DFT results

(110)-oriented W with a (2×1) superstructure of O in threefold hollows (one O per two surface W atoms), tetrakis(dimethylamido)hafnium adsorbed on a full inhibitor layer of butanethiol (bound by BuSH → C4H9S* + ½ H2; 5.3 per nm²), less one molecule per cell,, 1.70 nm² surface unit cell by r2SCAN+rVV10 (remark: not checked against measurements; the reference layer relaxed to a lower form) -> molecular adsorption energy (negative if bound) -0.66 eV
clean Cu(111), bis(acetylacetonato)dicarbonylruthenium adsorbed, 1.48 nm² surface unit cell by RPBE//r2SCAN+rVV10 (remark: not checked against measurements; the adsorbed molecule has a nearly broken bond) -> molecular adsorption energy (negative if bound) 1.59 eV
a-HfO2 slab with 6.7 surface OH per nm², HfCl4 adsorbed on a full inhibitor layer of 1,2-ethanedithiol (bound by ethanedithiol + OH* → C2H5S2* + H2O; 3.3 per nm²), less one molecule per cell,, 1.19 nm² surface unit cell by ωB97M-V//r2SCAN+rVV10 (remark: not checked against measurements; one patch of a glass that a learned potential made) -> molecular adsorption energy (negative if bound) -1.55 eV
clean Ru(0001), tris(acetylacetonato)iridium adsorbed, 1.57 nm² surface unit cell by r2SCAN+rVV10 (remark: crowded by its periodic images; the adsorbed molecule has a nearly broken bond) -> molecular adsorption energy (negative if bound) -4.49 eV
bare TiN(100) slab, Mo(CO)6 adsorbed on a full inhibitor layer of octylphosphonic acid (bound by OctPO3H2 → PC8H18O3* + ½ H2; 5.0 per nm²), less one molecule per cell,, 1.78 nm² surface unit cell by rev-vdW-DF2//r2SCAN+rVV10 (remark: not checked against measurements) -> molecular adsorption energy (negative if bound) -0.44 eV
amorphous MoO3 with 4.1 OH/nm² (model of the native oxide on Mo), H2O adsorbed on a full inhibitor layer of ethanol (bound by EtOH + OH* → C2H5O* + H2O; 3.4 per nm²), 1.46 nm² surface unit cell by optB88-vdW//r2SCAN+rVV10 (remark: r2SCAN+rVV10 missed its lab check on layers' densities and losses; one patch of a glass that a learned potential made) -> molecular adsorption energy (negative if bound) -0.42 eV
a-SiO2 slab with 4.1 surface OH per nm², tris(cyclopentadienyl)lanthanum adsorbed on a full inhibitor layer of (dimethylamino)trimethylsilane (bound by SiMe3(NMe2) + H* → SiC3H9* + C2H7N; 2.8 per nm²), 1.45 nm² surface unit cell by r2SCAN+rVV10 (remark: not checked against measurements; one patch of a glass that a learned potential made; the slab has a lower form) -> molecular adsorption energy (negative if bound) -0.86 eV
bare NiSi(010) slab cut from the Pnma cell with b as its shortest edge, MoF6 adsorbed, 1.13 nm² surface unit cell by RPBE//r2SCAN+rVV10 (remark: not checked against measurements; a lower, reacted state exists; the adsorbed molecule has a nearly broken bond; the slab has a lower form) -> molecular adsorption energy (negative if bound) -1.83 eV
clean (001) surface of C54-TiSi2, H2O adsorbed on a full inhibitor layer of acetylacetone (enol) (bound by Hacac → C5H7O2* + H*; 2.6 per nm²), 1.57 nm² surface unit cell by optB88-vdW//r2SCAN+rVV10 (remark: r2SCAN+rVV10 missed its lab check on layers' densities and losses; includes a rearrangement of the surface; the slab has a lower form) -> molecular adsorption energy (negative if bound) -0.45 eV
wurtzite CoO(0001) with 5.7 bridging OH per nm² (a model of cobalt's native oxide), carrying the product of Ru(EtCp)2 → C14H17Ru* + H* (by C-H scission, and then H2O leaves to the gas, taking the surface's OH with it), H2 adsorbed, 1.40 nm² cell by r2SCAN+rVV10 (remark: not checked against measurements; the precursor's own reaction is doubtful) -> molecular adsorption energy (negative if bound) -0.11 eV
β-Si3N4(0001) with 6.0 OH and 6.0 NH per nm², carrying the product of O-H* + Mo(NtBu)2(NMe2)2 → O-Mo(NtBu)2(NMe2)* + HNMe2, H2 adsorbed, 1.50 nm² cell by r2SCAN+rVV10 (remark: not checked against measurements; the precursor's own reaction is doubtful; the slab has a lower form) -> molecular adsorption energy (negative if bound) -0.06 eV
Si0.5Ge0.5(100)-(2×1), with one H on each dimer atom, bis(ethylcyclopentadienyl)ruthenium adsorbed, 1.22 nm² cell by HSE06-D3(BJ)//r2SCAN+rVV10 (remark: not checked against measurements; one random arrangement of the alloy) -> molecular adsorption energy (negative if bound) -0.81 eV